Compound, Symmetry, Case, Theory, Remark, Result
trigonal Cu3PO4, #164, -, HISS+SOC, -, computed smallest direct gap 3.095 eV
tetragonal IrLaCa2Sr, #123, -, HSE06, -, density of states within about 0.2 eV of the Fermi level 0.624 states/eV per atom
monoclinic ZnGe, #12, -, r²SCAN, doubtful: it relaxed to a cell whose proportions differ from the given one's by over 8%, phonon-limited resistivity at 300 K 17.1 μΩ cm
NaSr2LaTe4, P2/m, -, MS0, -, electron effective mass 0.45 electron masses
orthorhombic RhMoTa6, #65, fixed V6MoRh cell, r²SCAN, -, phonon-limited resistivity at 300 K 5.9 μΩ cm
monoclinic Cd2SnCs2Te4, #12, -, EV93, -, hole mass (harmonic mean over directions) 0.922 m_e
D019 Co3Mo, -, -, GGA-PBEsol, -, magnetic moment 0.19 μB per atom
tetragonal SnPb2SiAs4, #82, -, HSE06, -, formation energy 0.05 eV per atom
rhombohedral LaSrAsS, #160, under +5.4% shear between [11-20] and [0001], GGA-PBEsol, without LO-TO splitting, highest zone-center phonon 219 cm⁻¹
orthorhombic Ru3Nb, #25, -, GGA-PBEsol, -, "density of states within about 0.2 eV of the Fermi level 1.066 states/eV per atom; mean Fermi velocity 3.636 10⁵ m/s; Drude plasma energy (mean over directions) 6.053 eV; resistivity times mean free path, ρλ (mean over directions) 6.345 10⁻¹⁶ Ω m²"
AgPdSn, Amm2, -, r²SCAN, -, "density of states within about 0.4 eV of the Fermi level 0.299 states/eV per atom; Drude plasma energy (mean over directions) 6.352 eV; resistivity times mean free path, ρλ (mean over directions) 12.93 10⁻¹⁶ Ω m²"
orthorhombic SiO2, #20, +3% uniaxial strain parallel to [001], GGA-PBEsol, -, "energy relative to the unstrained cell 1.561 meV/atom; uniaxial stress, positive in tension 1.098 GPa"